DFT results

t-ZrO2(100) grown on rhombohedral KErTe2(10-11) by r2SCAN+rVV10 → work of separation 0.493 J/m², shortest distance across 2.79 Å, interface dipole 0.674 eV
orthorhombic SiSe2(010) on top of tetragonal AgAlSe2(101) by r2SCAN+rVV10 with HSE06 band edges → valence offset (film less substrate) -0.631 eV, conduction offset (film less substrate) -0.287 eV
cubic BaF2(110) grown on tetragonal AgGaS2(101) by r2SCAN+rVV10 → work of separation 0.612 J/m², shortest distance across 1.84 Å, interface dipole -2.29 eV
Fm-3m ScAs(100) on Fm-3m BaO(100) by r2SCAN+rVV10 with HSE06 band edges (remark: this method failed a lab check: a barrier's change between two metals on one substrate) → electron barrier 0.0153 eV, hole barrier 3.21 eV
2L-NbOsS4 by r2SCAN+rVV10 → normal stiffness 74.1 GPa/nm, shear stiffness 21.2 GPa/nm, gap between the layers' outermost nuclei 2.55 Å
Al on SiGe(001) by r2SCAN with HSE06 band edges (remark: this method failed a lab check: a barrier's change between two nitrides or other such compounds on Si or Ge) → electron barrier 0.726 eV, hole barrier 0.308 eV
Si1−xGex (x = 0.75)/Si1−xGex (x = 0.5) heterojunction on a (110) Ge substrate by HSE06+SOC → electron barrier from the first layer into the second -0.106 eV, hole barrier from the first layer into the second 0.148 eV, computed first layer's gap 0.850 eV, computed second layer's gap 0.893 eV
rhombohedral KHoS2(0001) on top of orthorhombic TlF3(101) by r2SCAN+rVV10 with HSE06 band edges (remark: 4f levels left out) → valence offset (film less substrate) 3.77 eV, conduction offset (film less substrate) 3.71 eV